Computed values

PBEsol predicts that a neutral interstitial N atom in copper (relative to the pure elements, supercell of 27 atoms) has a defect formation enthalpy ΔH_f of 1.9 eV.
LDA (VWN) gives a PtCu2(11-20) slab in P-3m1 (4.0-Å-thick slab) (remark: doubtful: it includes the strain energy of another functional's geometry) a surface energy σ of 2.3 J/m^2.
MACE-MPA-0 (machine-learned potential) predicts that CaGe2O5 in P-1 (remark: doubtful) has a ΔH_f of -2.2 eV per atom.
PBEsol predicts that N-site Se in HfZrCN in R3m (substitution level 1/7) has a unit-cell parameter a of 3.282 Å, a unit-cell edge length c of 16.18 Å, a ⟨d_NN⟩ (dopant site, 6-fold coordination) of 2.520 Å and a ΔV_atom/V_atom of 4.505 %.
r2SCAN gives a hexagonal sodium antimonide(0001) slab in P63/mmc (4.8-Å-thick slab) an average nearest-neighbor distance of 3.042 Å, a vertical distance between the film's topmost and bottommost nuclei of 3.012 Å and a closest atom–atom distance of 3.012 Å.
MACE-MPA-0 (machine-learned potential) predicts that BaCaRu2O6 in Fm-3m has a V/N of 13 Å3/atom.
PET-OMat-S (machine-learned potential) gives C substituting for N in TaNb2N3 in R32 (under -1% of biaxial strain in the (0001) plane, 1 in 12) a substitution energy E_sub of 1.4 eV.
r2SCAN+D3(BJ) gives a cubic boron arsenide(110) slab (15.3-Å-thick slab) an ionization energy of 5.3 eV.